Computed values

Q: What does r2SCAN+rVV10 give for Cs3TmAc2Se6 (C2/m, monoclinic)?
A: The minimum Tm–Se interatomic distance is 2.88 Å, the minimum Ac–Se interatomic distance is 3.11 Å and the minimum Cs–Se interatomic distance is 3.57 Å.

Task: estimate the r2SCAN+rVV10 result for Cs$_{2}$Cu$_{2}$HfTe$_{4}$ (C222).
Answer: minimum Cu–Te interatomic distance 2.66 Å, minimum Hf–Te interatomic distance 2.71 Å and minimum Cs–Te interatomic distance 3.85 Å

Task: estimate the DFT (r2SCAN) result for SrCu$_{2}$GeSi (I4mm).
Answer: minimum Cu–Si interatomic distance 2.41 Å, minimum Cu–Ge interatomic distance 2.48 Å and minimum Sr–Ge interatomic distance 3.22 Å

Task: estimate the DFT (r2SCAN) result for SrAu2Zn4 (P42/mnm).
Answer: minimum Au–Zn interatomic distance 2.63 Å and minimum Sr–Au interatomic distance 3.13 Å

Q: What does DFT (r2SCAN) give for La$_{3}$In$_{4}$ (Cmcm)?
A: The In–In nearest-neighbor distance is 2.91 Å and the minimum La–In interatomic distance is 3.27 Å.

Task: estimate the r2SCAN+rVV10 result for C$_{4}$H$_{18}$Cl$_{4}$CoN$_{8}$O$_{4}$ (P2$_{1}$/c).
Answer: minimum O–H interatomic distance 0.98 Å, minimum N–H interatomic distance 1.01 Å, minimum C–O interatomic distance 1.24 Å, minimum C–N interatomic distance 1.32 Å, minimum Co–O interatomic distance 2.07 Å and minimum H–Cl interatomic distance 2.16 Å

Task: estimate the DFT (r2SCAN) result for HfV$_{2}$Mn$_{3}$ (P4/mmm).
Answer: minimum V–Mn interatomic distance 2.56 Å and minimum Hf–Mn interatomic distance 2.90 Å

Q: What does DFT (r2SCAN) give for GdCu$_{2}$Ge$_{2}$ (I4/mmm)?
A: The minimum Cu–Ge interatomic distance is 2.42 Å and the minimum Gd–Ge interatomic distance is 3.13 Å.

Task: estimate the r2SCAN+rVV10 result for Tl$_{5}$SbSe$_{4}$Cl$_{2}$ (Amm2).
Answer: minimum Sb–Se interatomic distance 2.48 Å and minimum Tl–Cl interatomic distance 3.17 Å

Task: estimate the r2SCAN+rVV10 result for NiSCl (Pmmn).
Answer: minimum Ni–S interatomic distance 2.21 Å and minimum Ni–Cl interatomic distance 2.25 Å

Q: What does DFT (r2SCAN) give for YMgB4 (Pbam)?
A: The B–B nearest-neighbor distance is 1.75 Å, the minimum Mg–B interatomic distance is 2.36 Å and the minimum Y–B interatomic distance is 2.69 Å.

Task: estimate the DFT (r2SCAN) result for AcIrSbO (P4/nmm).
Answer: minimum Ac–O interatomic distance 2.48 Å and minimum Ir–Sb interatomic distance 2.61 Å

Task: estimate the DFT (r2SCAN) result for Y$_{2}$Pd$_{3}$CuGa$_{4}$ (P$\bar{4}$m2).
Answer: minimum Pd–Ga interatomic distance 2.45 Å, minimum Cu–Ga interatomic distance 2.47 Å and minimum Y–Pd interatomic distance 3.17 Å

Task: estimate the DFT (r2SCAN) result for NiCuAu4 (C2/m).
Answer: minimum Ni–Au interatomic distance 2.63 Å and minimum Cu–Au interatomic distance 2.64 Å

Task: estimate the r2SCAN+rVV10 result for Ta$_{3}$Br$_{7}$ (Cmce).
Answer: minimum Ta–Br interatomic distance 2.58 Å

Task: estimate the r2SCAN+rVV10 result for Sr$_{3}$InN (C2/m).
Answer: minimum Sr–N interatomic distance 2.35 Å and In–In nearest-neighbor distance 2.86 Å

Q: What does r2SCAN+U+rVV10 give for Tl$_{2}$LaMnBr$_{8}$ (P$\bar{1}$)?
A: The minimum Mn–Br interatomic distance is 2.44 Å, the minimum La–Br interatomic distance is 2.90 Å and the minimum Tl–Br interatomic distance is 3.12 Å.

Q: What does r2SCAN+U give for PbU4O12 (C2/m)?
A: The minimum U–O interatomic distance is 1.96 Å and the minimum Pb–O interatomic distance is 2.67 Å.

Task: estimate the DFT (r2SCAN) result for TiNi$_{6}$Zn (P4/mmm).
Answer: Ni–Ni nearest-neighbor distance 2.51 Å, minimum Ni–Zn interatomic distance 2.51 Å and minimum Ti–Ni interatomic distance 2.51 Å

Task: estimate the DFT (r2SCAN) result for Ca$_{2}$Pd$_{5}$Ga$_{4}$ (Fmmm).
Answer: minimum Pd–Ga interatomic distance 2.48 Å and minimum Ca–Ga interatomic distance 3.22 Å

Task: estimate the DFT (r2SCAN) result for Ba3SrSi2 (Pmc21).
Answer: minimum Ba–Si interatomic distance 3.27 Å and minimum Sr–Si interatomic distance 3.27 Å

Task: estimate the r2SCAN+U result for K$_{4}$Mn$_{3}$F$_{12}$ (I4$_{1}$/amd).
Answer: minimum Mn–F interatomic distance 1.84 Å and minimum K–F interatomic distance 2.82 Å

Task: estimate the DFT (r2SCAN) result for SrYAl$_{4}$ (F$\bar{4}$3m).
Answer: Al–Al nearest-neighbor distance 2.83 Å, minimum Y–Al interatomic distance 3.33 Å and minimum Sr–Al interatomic distance 3.34 Å

Q: What does r2SCAN+U give for RbK2PuO5 (Immm, orthorhombic)?
A: The minimum Pu–O interatomic distance is 1.93 Å, the minimum K–O interatomic distance is 2.67 Å and the minimum Rb–O interatomic distance is 3.13 Å.